Simulation summary

w-CoO(0001) with a bridging OH density of 5.7 × 10¹⁴ cm⁻² (Co native oxide model), reaction OH* + AcOH → OAc* + H2O (AcOH = acetic acid), supercell area of 1.40 nm² by r2SCAN+rVV10 -> d_Co-O (new bond, product state) 1.97 Å
fluorinated (-111)-oriented slab of monoclinic HfO2 with 18.3 × 10¹⁴ fluorine atoms per cm², reaction Hf* + 4 F* + 2 CH3CN(g) → Hf vacancy + HfF4(CH3CN)2(g) at a top Hf atom (originally bonded to already come out onto the surface, 6.3 Å from its site, and has 6 F), rebuilt surface geometry, in-plane cell area 1.31 nm² by ωB97M-V//r2SCAN+rVV10 (remark: not checked against measurements; the surface has many rebuilt forms, and lower ones may exist; the surface is metastable, as it has a lower form) -> ΔE_overall per atom removed 1.59 eV
RuO4 [P-43n] by rev-vdW-DF2 (remark: not checked against measurements) -> formation energy -0.7 eV per atom [experiment: RuO4 (phase not stated): formation enthalpy = -239.3 kJ/mol]
reaction Ti(cyclo[CCHCHCHCH])(Cp)* → Ti(Cp)* + cyclo[CCHCHCHCH]* on Si-terminated C54-TiSi2(111) by optB88-vdW//rev-vdW-DF2 (remark: the same calculation in rev-vdW-DF2 missed its lab check) -> transition-state energy relative to the adsorbed reactant 1.04 eV
non-crystalline In2O3, In atom (bonded to 6 O; 2.84 Å from the defect) at interstitial H (charge -1; as H on metal; nearest metals In at 1.9 Å, In at 2.0 Å, In at 2.8 Å, In at 2.8 Å and In at 3.1 Å) by DFT-r2SCAN (remark: not checked against measurements; a learned potential made the glass; usually not the lowest form at this charge; includes a lasting rearrangement of the glass; without the cell's charged background, about 0.2 eV higher per unit of positive charge; with the core hole its sign may differ) -> initial-state In 1s core-level shift (CLS) from the mean In binding energy in the defect-free film -0.12 eV, In 1s BE shift (initial state only, same atom, defective minus pristine) 0.01 eV
amorphous Si3N4 film surface with NH2 and NH site densities of 4.3 and 4.3 nm⁻², respectively, reaction Mo(PhEt)2 → Mo(PhEt)* + PhEt (Mo(PhEt)2 = bis(ethylbenzene)molybdenum) at a full inhibitor layer of acetic acid (bound by AcOH + NH2* → C2H3O2* + NH3; 4.3 per nm²), less one molecule per cell,, 10 Pa gas pressure, 1.16 nm² cell by transition-state theory on ωB97M-V//r2SCAN+rVV10 (remark: not checked against measurements; from a constrained structure, not a true saddle; its edge-sharing tetrahedra may be unusually reactive; one patch of a glass that a learned potential made; the slab has a lower form; the true top may be higher; with estimated vibrations) -> common logarithm of the forward reaction rate coefficient (per second, from the adsorbed state) at 250 °C -10.5
monoclinic InGaZnO4 [P2/m, No. 10], missing Zn atom (VZn), Ga/Zn row ordering, +1 charge state, spin-1/2, near-C1 symmetry by DFT-HSE06 (remark: the state is in doubt) -> combined contribution of all gallium atoms to the net spin magnetisation 0.00 electrons, combined contribution of all indium atoms to the net spin magnetisation 0.01 electrons, combined contribution of all oxygen atoms to the net spin magnetisation 0.98 electrons, combined contribution of all zinc atoms to the net spin magnetisation 0.01 electrons
glassy Si2N2O, reaction Si-O + HCl → Si-Cl + H-O of one molecule with one Si-O bond, post-reaction configuration for one bond chosen for a low-lying saddle point, originally 1.63 Å long, with target Si attached to 3 O and 1 N and departing O to 2 Si at 122° relative to the bond by r2SCAN+rVV10 (remark: a learned potential made the glass; the attacked bond doesn't fully break) -> net Bader charge of the silicon atom under attack 3.14 e, atoms-in-molecules (AIM) net charge of the leaving oxygen -1.53 e, Bader effective charge of the Cl atom originating from the molecule -0.74 e, QTAIM charge of the transferred H atom 0.68 e
OH-covered anatase TiO2(001) with 4.7 nm⁻² on-top OH, after one-for-one Br-for-OH exchange of 1.6 OH nm⁻², cell area 1.28 nm² by HSE06//r2SCAN+rVV10 (remark: a rebuilt layer, which a real surface needn't reach) -> highest occupied energy level in the top half of the slab with respect to vacuum -7.70 eV, LUMO level of the upper half of the slab relative to vacuum -5.01 eV
wurtzite GaN [P63mc], interstitial Mg, charge +2 by r2SCAN + T-matrix (remark: not checked against measurements; the defect's scattering is probably a little low; a weak resonance can come from the cell's size) -> phonon-scattering resonance frequency f_res 7.7 THz
clean (111) surface of iridium, surface Ir atom (bonded to 9 Ir, and to N of the adsorbate; 0.1 Å above the adsorbate-free surface's top heavy atom; one of 3 alike) beside intact adsorbed NO, surface coverage 0.98 nm⁻² by r2SCAN+rVV10 -> d_min(Ir–Ir) 2.67 Å, largest bond length d(Ir–Ir) 2.80 Å, Ir(surface)-N(adsorbate) bond distance 2.05 Å
initially clean Si(100)-p(2×2) with buckled dimers after adsorption of 3.4 H atoms per nm², removal of one surface atom as SiH4(g), cell area 1.18 nm² by r2SCAN+rVV10 (remark: not checked against measurements; an upper bound) -> lowest removal energy found among the sites, with any ligands supplied by the surface 5.82 eV
gaseous ZrCl2(NH2), name: amidodichlorozirconium by ωB97X-D3(BJ) -> vibrational zero-point energy 0.729 eV, lowest harmonic wavenumber ν̃_min 66 1/cm, max. harmonic vib. freq. 3644 1/cm
bare Ru(0001), reaction Ru(tmm)(CO)3 → Ru(tmm)(CO)2* + CO* (Ru(tmm)(CO)3 = tricarbonyl(trimethylenemethane)ruthenium) at a full inhibitor layer of acetylacetone (enol) (bound by Hacac → C5H7O2* + ½ H2; 2.5 per nm²), 1.57 nm² cell by optB88-vdW//r2SCAN+rVV10 (remark: not checked against measurements; the inhibitors move aside, over an unknown barrier) -> energy of the adsorbed products relative to the separated reactants -2.15 eV
amorphous In-Ga-Zn oxide (In:Ga:Zn = 1:1:2), O atom (bonded to 2 In, 1 Ga and 1 Zn; 3.94 Å from the defect) at an O vacancy holding one H (charge +1; as H on metal; the missing O was bonded to 1 In, 1 Ga and 2 Zn; nearest metals Zn at 1.9 Å, Zn at 1.9 Å, In at 2.3 Å, Ga at 2.9 Å and Ga at 3.6 Å) by LAK on r2SCAN geometries (remark: such values missed their lab check; a learned potential made the glass) -> ¹⁷O quadrupolar coupling constant C_Q -2.37 MHz
cyclo[C(CH2CH3)CH2CH2CHCH]* on Co/Si-terminated CoSi2(110) by r2SCAN+rVV10//rev-vdW-DF2 (remark: the same calculation in rev-vdW-DF2 missed its lab check) -> formation energy relative to CH4(g) and H2(g) 5.98 eV
gaseous SnMe2(SiH3)⁺, cation of: dimethyl(silyl)tin by ωB97M-V//ωB97X-D3(BJ) -> 2S+1 (ground state) 1
gas-phase dissociative ionization e⁻ + Si(SiMe3)F3 → SiF3 + SiMe3⁺ + 2 e⁻ by B2GP-PLYP-D3(BJ)//ωB97X-D3(BJ) (remark: not checked against measurements) -> E_th (thermochemical, 0 K) 9.87 eV
bare Mo(110), C atom (in C2H6N; bonded to 3 H and N; one of 2 alike) of the adsorbed product of the step Ta(NMe2)5 → Ta(NMe2)4* + NMe2*, coverage 0.89 per nm² by r2SCAN+rVV10 (remark: the product may have lower forms) -> distance from C to its nearest bonded H neighbour 1.09 Å, distance from C to its farthest bonded H neighbor 1.10 Å, C–N bond length 1.46 Å, z − z(top heavy atom of the adsorbate-free surface) 2.8 Å
amorphous Al2O3 on amorphous InGaZn4O7, N on O's site with added H (charge 0; 1.7 Å into the amorphous InGaZn4O7 from the interface; nearest its centre are H at 0.5 Å, N at 0.5 Å and Zn at 2.0 Å) in a stack by PBEsol on HSE06 geometries (remark: atoms' shifts narrowly missed their lab check; one small model of the interface; a lower structure may be missing) -> defect-induced initial-state O 1s CLS of a single atom at 3.6 Å from the centre of the defect 0.00 eV, defect-induced initial-state O 1s binding-energy shift averaged over 2 atoms 3.7 Å from the defect center -0.01 eV
gas-phase dissociative electron attachment e⁻ + BCl2(NHtBu) → BCl2⁻ + NHtBu by ωB97M-V//ωB97X-D3(BJ) (remark: not checked against measurements) -> E_th (thermochemical, 0 K) 4.22 eV
4H-SiC, interstitial C (C_i), 4H polytype, charge +2, Cs symmetry, local vibrational mode: the highest of 2, mainly a stretch of C-C by HSE06 at r2SCAN's lattice -> harmonic wavenumber 1795 1/cm
gaseous 1,3-C4F6, name: hexafluoro-1,3-butadiene by CCSD(T)//ωB97X-D3(BJ) -> vertical ionization potential 10.28 eV, adiabatic IP 9.28 eV, AEA 0.22 eV
cubic TiN [Fm-3m, No. 225], under uniaxial compression along [111], all other stress components relaxed by DFT-PBEsol -> true stress in compression at 21% strain 68.1 GPa, true stress in compression at 22% strain 65.7 GPa
Lu-substituted wurtzite Al0.67Sc0.33N (16.7% cation-site substitution), cell and ions relaxed to zero stress, single Al24Sc16Lu8N48 SQS cell by r2SCAN+rVV10 -> open-circuit longitudinal sound velocity along the c axis 6.89 km s⁻¹
initially clean monoclinic ZrO2(-111) with 10.5 HCl per nm² adsorbed, removal of one surface atom as H2O(g), cell area 1.33 nm² by r2SCAN+rVV10 (remark: not checked against measurements; a rebuilt layer, which a real surface needn't reach; an upper bound) -> lowest removal energy found among the sites, with any ligands supplied by the surface 1.01 eV
a-InGaZnO (In:Ga:Zn = 1:2:1), O atom (bonded to 2 In and 1 Ga; 2.40 Å from the defect) at an O vacancy (charge 0; the missing O was bonded to 1 In and 2 Ga; nearest metals In at 1.6 Å, Ga at 1.7 Å, Ga at 2.9 Å, In at 3.1 Å and Zn at 3.4 Å) by LAK on r2SCAN geometries (remark: such values missed their lab check; a learned potential made the glass; includes a lasting rearrangement of the glass) -> ¹⁷O quadrupolar coupling constant C_Q -3.73 MHz
isolated neutral N–Hg atom pair, lowest potential curve found, separated-atom asymptote set to zero by scalar-relativistic ωB97M-V (remark: not checked against measurements) -> pair interaction energy at an interatomic distance of 0.5 Å 883.0 eV, pair interaction energy at an interatomic distance of 0.6 Å 489.4 eV, pair interaction energy at an interatomic distance of 0.7 Å 279.2 eV, pair interaction energy at an interatomic distance of 0.8 Å 164.9 eV, pair interaction energy at an interatomic distance of 0.9 Å 100.2 eV, pair interaction energy at an interatomic distance of 1 Å 61.94 eV
breaking of the Si–H bond in Si(OH)2F-H by aqueous HF2⁻, associative pathway, 3 additional explicit waters, etchant concentration 1 mol/L by r2SCAN-D4/SMD//B3LYP-D4 (remark: this method missed its lab check) -> G(reactant complex) − G(separated reactants) at 25 °C -2.6 kJ mol⁻¹, free energy of the Si–F bond-forming transition state TS1 relative to the isolated reactants at 25 °C 15.7 kJ mol⁻¹, free energy of the adduct intermediate relative to the isolated reactants at 25 °C -2.1 kJ mol⁻¹, free energy of the second transition state (Si–H bond breaking and hydrogen transfer) with respect to the isolated reactants at 25 °C 32.4 kJ mol⁻¹, relative free energy of the product complex (PC) at 25 °C, with the sum of the isolated reactants set to zero -104.4 kJ mol⁻¹
bare W(110), reaction MoOF4 → MoOF3* + F*, 1.13 nm² cell, gas at 10 Pa by transition-state theory on r2SCAN+rVV10 (remark: this method missed its lab check on sticking probabilities; a lower path may exist; other bonds change too; the adsorbed molecule has a nearly broken bond; with estimated vibrations) -> log₁₀ of the Arrhenius prefactor for the surface reaction starting from the adsorbed state, in s⁻¹, at 250 °C 12.2, common logarithm of the forward reaction rate coefficient (per second, from the adsorbed state) at 250 °C 11.6
free-standing α-Al2O3(0001) thin film (corundum, R-3c, 8 cation layers), 1 adsorbed H2O per face per 20 Å² surface unit cell, indices based on a 4.8 × 4.8 × 13.0 Å unit cell by LDA on r2SCAN+rVV10 geometries (remark: not checked against measurements; sensitive to the arrangement of H) -> absolute difference in E_vac between the top and bottom surfaces 0.01 eV
gas-phase reaction Si(CH3)3(N(C(CH3)(NCH(CH3)2))(CH(CH3)2)) → Si(CH3)3(N(C(CH3)(NCHCH3))(CH(CH3)2)) + CH3 by a collision-limit estimate on ωB97M(2)//PBE0-D3(BJ) with Lindemann falloff (remark: not checked against measurements) -> log₁₀ k_ub (s⁻¹), upper bound at T = 300 °C and p(N2) = 100 Pa -9.3